* pseudomorphic Al$_{0.25}$Ga$_{0.75}$N/GaN(0001), N vacancy (charge -1; 1.6 Å into the GaN from the interface at the Ga face (0001) of GaN; nearest its centre are Ga at 1.8 Å, Ga at 1.8 Å and Ga at 1.8 Å) in a stack: PBEsol on HSE06 geometries (remark: atoms' shifts narrowly missed their lab check; one small model of the interface; the alloy is an ordered stand-in) defect-induced ΔE$_B$(Ga 2p) (initial state, averaged over 3 atoms 1.8 Å from the defect center, lower of 2 distinct values there) -0.30 eV, defect-induced chemical shift of the gallium 2p binding energy (initial state, one atom, higher-valued of 2 environments at 1.8 Å from the defect centre) -0.25 eV, mean defect-induced chemical shift of the nitrogen 1s binding energy (initial state, 3 atoms at 3.0 Å from the defect centre) -0.19 eV, mean defect-induced chemical shift of the nitrogen 1s binding energy (initial state, 2 atoms at 3.1 Å from the defect centre) -0.26 eV, defect-induced initial-state Ga 2p core-level shift for one atom 3.2 Å from the defect center -0.38 eV, mean defect-induced chemical shift of the nitrogen 1s binding energy (initial state, 2 atoms at 3.2 Å from the defect centre) -0.43 eV
* amorphous Al2O3 on amorphous InGaZnO4, O vacancy with 2 N in place of 2 O beside it (charge +2; 0.8 Å into the amorphous InGaZnO4 from the interface; nearest its centre are N at 1.4 Å, In at 1.6 Å and O at 1.8 Å) in a stack: PBEsol on HSE06 geometries (remark: atoms' shifts narrowly missed their lab check; one small model of the interface; includes a wider rearrangement of the stack) defect-induced initial-state Ga 2p core-level shift for one atom 3.6 Å from the defect center -0.03 eV, initial-state O 1s BE shift due to the defect for the atom with the lower of 2 distinct values 3.9 Å from its center 0.82 eV, defect-induced chemical shift of the oxygen 1s binding energy (initial state, one atom, higher-valued of 2 environments at 3.9 Å from the defect centre) 1.52 eV, defect-induced initial-state Al 2p core-level shift for one atom 4.0 Å from the defect center 1.26 eV, initial-state O 1s BE shift due to the defect for the atom with the lower of 2 distinct values 4.0 Å from its center 0.17 eV, defect-induced chemical shift of the oxygen 1s binding energy (initial state, one atom, higher-valued of 2 environments at 4.0 Å from the defect centre) 0.59 eV
* Al$_2$O$_3$ film on the In$_{0.5}$Ga$_{0.5}$As(110) substrate, As dangling bond (backed by two Ga and one In) with added F (charge -2; 1.7 Å into the In0.5Ga0.5As from the interface; nearest its centre are Ga at 1.5 Å, As at 1.6 Å and F at 1.6 Å) in a stack: PBEsol on HSE06 geometries (remark: atoms' shifts narrowly missed their lab check; one small model of the interface; the alloy is an ordered stand-in; the passivant doesn't stay bonded at the defect; the defect has rebonded away from its first site) defect-induced initial-state Ga 2p core-level shift for one atom 1.5 Å from the defect center -1.09 eV, defect-induced initial-state As 3d core-level shift for one atom 1.6 Å from the defect center -1.06 eV, defect-induced initial-state In 3d core-level shift for one atom 2.0 Å from the defect center -0.68 eV, initial-state As 3d BE shift due to the defect for the atom with the lower of 2 distinct values 3.4 Å from its center -0.62 eV, initial-state ΔBE(As 3d) due to the defect (avg. of 2 atoms, higher ΔBE of 2 site types 3.4 Å from defect center) -0.51 eV, defect-induced initial-state As 3d core-level shift for one atom 3.5 Å from the defect center -0.56 eV